Within HSE06 + SOC, p-type transport in BaY2S4 [Pnma, #62] is found to have a thermopower at 300 K for a doping level of 1e+18 cm⁻³ of 505 uV/K, a thermopower at 300 K for a doping level of 1e+19 cm⁻³ of 309 uV/K, a thermopower at 300 K for a doping level of 1e+20 cm⁻³ of 132 uV/K and a thermopower at 300 K for a doping level of 1e+21 cm⁻³ of 41 uV/K. Ba2SrSb2 [P-3m1] (at 300 K) was studied in r2SCAN+rVV10, where its lattice thermal conductivity (κl) along [100] equals 1.0 W/mK, its κ_lat (b axis) equals 1.0 W/mK and its κL along c equals 1.2 W/mK.